{"formula": "reaction Rh(cyclo[CH2CHCHCHCHCH])(MeCp)* → Rh(MeCp)* + cyclo[CH2CHCHCHCHCH]* on Rh(211)", "xc": "optB88-vdW//rev-vdW-DF2", "remark": "this method puts whole depositions too far uphill; a bond is so stretched that an adsorbate may be little more than its pieces", "reaction energy (each species adsorbed separately) [eV]": -0.38}
{"formula": "clean ruthenium (0001) surface", "case": "inhibitor layer of phenol (bound by phenol → C6H5O* + ½ H2), lateral cell area 1.57 nm², 0.6 molecules per square nanometre", "xc": "r2SCAN+rVV10", "fraction of the surface covered by the molecules' van der Waals spheres": 0.24, "diameter of the widest opening [Å]": 8.2, "mean height of the molecules' top atoms above the surface [Å]": 2.6}
{"formula": "amorphous SiO2 surface at a coverage of 4.1 OH per nm²", "case": "Hf atom (in a molecule with no bond to the surface; bonded to O and 11 C) of intact adsorbed Hf(MeCp)2Me(OMe), θ = 0.69 nm⁻²", "xc": "r2SCAN+rVV10", "remark": "one small patch, and a learned potential made the glass; the surface is metastable, as it has a lower form", "bond length Hf-O [Å]": 2.01, "shortest bond length Hf-C [Å]": 2.24, "longest bond length Hf-C [Å]": 2.55, "height above the adsorbate-free surface's top heavy atom [Å]": 0.9}
{"formula": "amorphous InGaZnO4 of low density (5.53 g/cm³)", "case": "metal atom (of those within 4 Å) whose 1s level changes most at interstitial H (charge +1)", "xc": "HSE06 ΔSCF on r2SCAN geometries", "remark": "not checked against measurements; a learned potential made the glass; without the cell's charged background, about 0.2 eV higher per unit of positive charge; some sites include a lasting rearrangement of the glass", "core-level In 3d binding-energy shift (relative to its element's mean in the defect-free film, mean over the 7 sites where it's bonded to 5 O) [eV]": 0.41, "core-level In 3d binding-energy shift (relative to its element's mean in the defect-free film, mean over the 4 sites where it's bonded to 6 O) [eV]": -0.05}